Computed values

Ca<sub>2</sub>SF<sub>2</sub> (P-3m1), +3% shear strain between [0001] and [1-100]
functional: AM05
energy relative to the unstrained cell: 2.383 meV/atom
shear stress: 1.467 GPa

Ni5Ag3 (Cmmm)
functional: DFT (r2SCAN)
computed band gap: 0.0 eV

MgPt6Al (P4/mmm)
functional: MS2
computed band gap: 0.0 eV

PtV<sub>3</sub>Hf<sub>2</sub> (R-3m), -0.75% uniaxial strain along [0001]
functional: hybrid DFT (HSE06)
computed band gap: 0.0 eV

NiCo<sub>3</sub>AgNb (R3m)
functional: DFT (LDA)
magnetic moment: 0.2 μB/atom

BiSb<sub>3</sub>STe<sub>5</sub> (Pm), +2.4% uniaxial strain along [001]
functional: r²SCAN+D3(BJ)
lattice constant a: 7.328 Å
lattice constant b: 4.216 Å
lattice constant c: 10.81 Å
density: 6.349 g/cm³
mean distance to the nearest neighbour: 2.919 Å
shortest distance from Bi to its first shell of neighbours: 2.947 Å

AlPd<sub>2</sub>Hf (P4/mmm)
functional: PBEsol+DMFT
largest lasting moment of a d shell in the paramagnet: 0.016 μB
largest instantaneous moment of a d shell: 0.738 μB
mass enhancement of the quasiparticles: 1.008

PbRaSO<sub>6</sub> (P312)
functional: hybrid DFT (HSE06)
volume: 15 Å³/atom

Ag3VSe4 (P-43m)
functional: AM05
volume: 28 Å³/atom

LaAg2GeSi (I4mm)
functional: HISS
volume: 20 Å³/atom

Sc<sub>3</sub>Se<sub>2</sub>S (Immm)
functional: DFT (PBEsol)
volume: 19 Å³/atom

InB<sub>3</sub>Sb<sub>2</sub>As<sub>2</sub> (Amm2), -4.5% biaxial strain in the (001) plane
functional: DFT (r2SCAN)
density of states within about 0.2 eV of the Fermi level: 0.192 states/eV per atom
energy relative to the unstrained cell: 41.88 meV/atom
mean in-plane stress, positive in tension: -8.203 GPa

CO2 (R-3m), at 1.5 GPa
functional: PBEsol+D3(BJ)
lowest optical phonon at the zone centre (negative if imaginary): 193.8 cm⁻¹

Li<sub>3</sub>NaB<sub>2</sub>F<sub>10</sub> (C2/m)
functional: hybrid DFT (HSE06)
volume: 11 Å³/atom

Y3Ru2Pt (P4/mmm)
functional: DFT (r2SCAN)
remark: doubtful
Drude plasma energy (in the basal plane): 4.218 eV

Ti4InMgC2 (P-6m2)
functional: SCAN
density of states within about 0.2 eV of the Fermi level: 0.525 states/eV per atom